{"compound": "Sr2Ga5Al3", "space_group": "Ibam", "method": "r2SCAN meta-GGA", "R at λ = 450 nm [%]": 63, "R at λ = 550 nm [%]": 58, "R at λ = 633 nm [%]": 57, "R at λ = 650 nm [%]": 57}
{"compound": "LaIrBN", "space_group": "P4/nmm", "method": "r2SCAN meta-GGA", "R at λ = 450 nm [%]": 38, "R at λ = 550 nm [%]": 38, "R at λ = 633 nm [%]": 38, "R at λ = 650 nm [%]": 39}
{"compound": "ScRhIn", "space_group": "Cmcm, No. 63", "method": "r2SCAN meta-GGA", "R at λ = 450 nm [%]": 47, "R at λ = 550 nm [%]": 49, "R at λ = 633 nm [%]": 54, "R at λ = 650 nm [%]": 55}
{"compound": "BaPd2GeSb", "space_group": "P4/nmm, No. 129", "method": "r2SCAN meta-GGA", "R at λ = 450 nm [%]": 21, "R at λ = 550 nm [%]": 59, "R at λ = 633 nm [%]": 64, "R at λ = 650 nm [%]": 63}
{"compound": "NaPd6InO8", "space_group": "Pm-3, No. 200", "method": "r2SCAN meta-GGA", "R at λ = 450 nm [%]": 36, "R at λ = 550 nm [%]": 36, "R at λ = 633 nm [%]": 38, "R at λ = 650 nm [%]": 39}
{"compound": "MgRhCuIn", "space_group": "F-43m, No. 216", "method": "r2SCAN meta-GGA", "R at λ = 450 nm [%]": 35, "R at λ = 550 nm [%]": 47, "R at λ = 633 nm [%]": 55, "R at λ = 650 nm [%]": 57}
{"compound": "Hf4Rh12P", "space_group": "Im-3m", "method": "r2SCAN meta-GGA", "R at λ = 450 nm [%]": 55, "R at λ = 550 nm [%]": 52, "R at λ = 633 nm [%]": 49, "R at λ = 650 nm [%]": 48}
{"compound": "MnCoGe", "space_group": "P4/nmm, No. 129", "method": "r2SCAN meta-GGA", "R at λ = 450 nm [%]": 51, "R at λ = 550 nm [%]": 53, "R at λ = 633 nm [%]": 58, "R at λ = 650 nm [%]": 58}